a-Al2O3 with a surface OH coverage of 7.2 per nm², reaction Mo(CO)6 → Mo(CO)5* + CO at a full inhibitor layer of (dimethylamino)dimethyl(octyl)silane (bound by SiMe2(nOct)(NMe2) + H* → SiC10H23* + C2H7N; 2.7 per nm²), less one molecule per cell,, 1.11 nm² supercell, gas pressure 10 Pa
functional: transition-state theory on rev-vdW-DF2//r2SCAN+rVV10
remark: not checked against measurements; an unconfirmed saddle; one patch of a glass that a learned potential made; the separated products may be too high; the slab has a lower form; with estimated vibrations
log10 of the net rate per site in s⁻¹, ignoring competing reactions (150 °C): -17.8
log10 of the net rate per site in s⁻¹, ignoring competing reactions (250 °C): -14.5
log10 of the net rate per site in s⁻¹, ignoring competing reactions (350 °C): -12.2

GeO2-covered Ge(001) (model #2), Ge atom (bonded to 1 O at 1.78 Å and 3 Ge at 2.43 to 2.44 Å; 2.4 Å from the defect's centre; 0.8 Å into the Ge from the interface) at a Ge dangling bond (backed by two O and one Ge) (charge +1; 0.2 Å into the amorphous GeO2 from the interface) in a stack
functional: r2SCAN ΔSCF on HSE06 geometries
remark: atoms' shifts narrowly missed their lab check; one small model of the interface
core-level Ge 2p binding-energy shift (relative to the same atom without the defect): 0.57 eV

gaseous Ir(NH2)⁺, quartet, cation of: amidoiridium
functional: ωB97X-D3(BJ)
zero-point energy: 0.671 eV

bare β-Si3N4(10-10), recoil ejection of N from the surface, kick along the outward normal to the N atom, which has 2 N-Si bonds to the surface and is outermost, 1.32 nm² cell at 0 K, one trajectory after a recoil of 10.2 eV
functional: r2SCAN molecular dynamics
magnetic moment within the N's atomic spheres (at 4.73 fs): 0.00 μB
magnetic moment within the N's atomic spheres (at 10.7 fs): 1.12 μB
magnetic moment within the N's atomic spheres (at 17.01 fs): 1.39 μB
magnetic moment within the N's atomic spheres (at 25.98 fs): 1.61 μB
magnetic moment within the N's atomic spheres (at 36.37 fs): 1.73 μB
magnetic moment within the N's atomic spheres (at 48.01 fs): 1.82 μB

dissociative electron ionization of gaseous GeH2Br to a weakly bound GeH2⁺ complex plus Br and 2e⁻
functional: B2GP-PLYP-D3(BJ)//ωB97X-D3(BJ)
remark: not checked against measurements
thermochemical threshold energy at 0 K: 11.23 eV

SiCl* on Ru/Si-terminated RuSi(110) (CsCl-type), slab area 0.97 × 10⁻¹⁴ cm² per cell
functional: rev-vdW-DF2
remark: at best metastable in rev-vdW-DF2
work function (8.2 per nm²): 5.03 eV
mean Bader charge per adsorbate (8.2 per nm²): 0.26 e

Er-doped polar orthorhombic Hf0.5Zr0.5O2 (Pca2₁) with Er on 6.25% of cation sites and charge-compensating vacancies on 1.56% of O sites, relaxed lattice parameters and positions (zero stress), one Hf15Zr15Er2O63 SQS, no configurational averaging
functional: LDA
remark: not checked against measurements
mean optical permittivity: 5.25

amorphous In-Ga oxide (In:Ga = 3:1), In atom (bonded to 6 O; 3.66 Å from the defect) at an O vacancy holding two H (charge +2; as one H on metal and a hydroxyl; the missing O was bonded to 2 In and 2 Ga; nearest metals Ga at 2.0 Å, In at 2.2 Å, Ga at 2.2 Å, In at 2.7 Å and Ga at 3.4 Å)
functional: LAK on r2SCAN geometries
remark: such values missed their lab check, which had only other elements; a learned potential made the glass
quadrupole coupling C_Q of ¹¹⁵In: -86 MHz

amorphous InGaZnO4, Zn atom (bonded to 5 O; 3.65 Å from the defect) at interstitial H (charge +1; as a hydroxyl; nearest metals Ga at 2.4 Å, In at 2.6 Å, Ga at 2.8 Å, Ga at 2.9 Å and Zn at 3.0 Å)
functional: HSE06 on r2SCAN geometries
remark: such values missed their lab check; a learned potential made the glass; includes a lasting rearrangement of the glass
quadrupole coupling C_Q of ⁶⁷Zn: -21.0 MHz

an isolated pair of neutral Sc and Nb atoms, lowest electronic state found, relative to the separate atoms
functional: scalar-relativistic CCSD(T)
remark: not checked against measurements; less sure, as one determinant describes the pair poorly
interaction energy (2 Å apart): -1.314 eV

an O vacancy in amorphous In-Ga-Zn oxide (In:Ga:Zn = 4:1:1), mean over samples, Fermi level at the conduction band minimum, against ½O2
functional: HSE06 (relaxed in HSE06)
remark: a learned potential made the glass; not checked against measurements
formation energy at the most stable site (charge +2): 1.57 eV
formation energy at the most stable site (charge 0): 2.43 eV

amorphous In-Ga oxide (In:Ga = 2:1), In atom (bonded to 6 O; 3.08 Å from the defect) at interstitial H (charge -1; as a hydroxyl; nearest metals In at 2.4 Å, In at 2.5 Å, In at 2.6 Å, Ga at 2.8 Å and In at 3.1 Å)
functional: r²SCAN
remark: not checked against measurements; a learned potential made the glass; the structure isn't a minimum in HSE06; it may ionize in a larger cell; metals trap two of the electrons, and in HSE06 such forms are almost never as stable as charge +1; without the cell's charged background, about 0.2 eV higher per unit of positive charge; with the core hole its sign may differ
initial-state In 1s binding-energy shift (relative to its element's mean in the defect-free film): -0.53 eV
initial-state In 1s binding-energy shift (relative to the same atom without the defect): 0.05 eV